Computed values

La2Zn6Sn3 [P-62m] by PBEsol → volume 21.2 Å³/atom